Computed values

Cu2ThTi2O7 (P42212), (112)-oriented surface by r2SCAN (remark: perhaps lowered by a distortion) => γ_surf 1.09 J/m2
Ag15Sn2P15N32 (I-4), (112)-oriented surface by r2SCAN (remark: perhaps lowered by a distortion) => γ_surf 1.39 J/m2
Ni2SnI6 (R3m), (11-20)-oriented surface by r2SCAN+rVV10 => γ_surf 0.26 J/m2
ScNi4Si (Cmmm), (041)-oriented surface, nonmagnetic calculation by PBEsol => γ_surf 2.22 J/m2